DFT results

- RbK2LaBr6 (R3), -0.5% biaxial strain in the (0001) plane: r2SCAN static dielectric constant 5
- tetragonal InGaB2N4 (I-42m), at 1.5 GPa: PBEsol volume 9 Å³ per atom
- Na4Ni3Pd3 (Cm): LDA density of states within about 0.4 eV of the Fermi level 1.217 states/eV per atom, spin polarisation near the Fermi level -31.71 %, largest spin moment on one atom 0.434 μB
- monoclinic Rb4Pt2S2TeSe (Cm): r2SCAN formation energy -1.0 eV per atom
- rhombohedral Na2MgHgF6 (R3): LDA elastic Debye temperature 300.1 K
- tetragonal Y2PdAg (P4/mmm): rev-vdW-DF2 (remark: doubtful) mean Fermi velocity 4.635 10⁵ m/s
- PtPdNi2Si2 (P4mm): MACE-MPA-0 (machine-learned potential) formation energy -0.6 eV per atom
- hexagonal sodium hexafluorohafnate (P-62m): r2SCAN formation energy -3.6 eV per atom